DFT results

When HF-exposed β-Si3N4(10-10) with 4.5 NH2/nm² and 4.5 NH/nm², after 0.8 HF/nm² had adsorbed (1.32 nm² cell) is calculated with HSE06//r2SCAN+rVV10, the highest occupied level of the slab's upper half (relative to vacuum) is -5.22 eV and the lowest unoccupied level of the slab's upper half (relative to vacuum) is -0.78 eV.

When a hydroxylated tetragonal SrTiO3(001) surface with SrO termination in reconstructed form, carrying OH that bridge two Sr and lattice OH, after 0.8 HF per nm² have adsorbed (1.21 nm² cell) is calculated with r2SCAN+rVV10 (remark: a rebuilt layer, which a real surface needn't reach), the highest occupied level of the slab's upper half (relative to vacuum) is -5.02 eV and the lowest unoccupied level of the slab's upper half (relative to vacuum) is -2.40 eV.

We ran r2SCAN+rVV10 on Ge(111), with one H on each top Ge atom, after adsorbing 14.4 O per nm² (1.25 nm² cell) (remark: a rebuilt layer, which a real surface needn't reach; this method missed its lab check on level shifts) and found that its highest occupied level of the slab's upper half (relative to vacuum) is -6.16 eV and its lowest unoccupied level of the slab's upper half (relative to vacuum) is -4.52 eV.

We ran r2SCAN+rVV10 on a rearranged form of α-cristobalite SiO2(101) with NH2, after adsorbing 3.7 HF per nm² (1.63 nm² cell) (remark: the surface is metastable, as it has a lower form) and found that its highest occupied level of the slab's upper half (relative to vacuum) is -5.75 eV and its lowest unoccupied level of the slab's upper half (relative to vacuum) is -0.62 eV.

We ran r2SCAN+rVV10 on Si(111), with one F on each top Si atom, after adsorbing 5.2 F per nm² (1.15 nm² cell) (remark: a rebuilt layer, which a real surface needn't reach; this method missed its lab check on level shifts) and found that its highest occupied level of the slab's upper half (relative to vacuum) is -6.84 eV and its lowest unoccupied level of the slab's upper half (relative to vacuum) is -5.35 eV.

When 4H-SiC(000-1) with one H on each top C atom, after adsorbing 12.2 H per nm² (0.98 nm² cell) is calculated with HSE06//r2SCAN+rVV10 (remark: a rebuilt layer, which a real surface needn't reach; on the hexagonally stacked one of this polytype's two terraces; r2SCAN+rVV10 missed its lab check on level shifts), the highest occupied level of the slab's upper half (relative to vacuum) is -5.18 eV and the lowest unoccupied level of the slab's upper half (relative to vacuum) is -1.68 eV.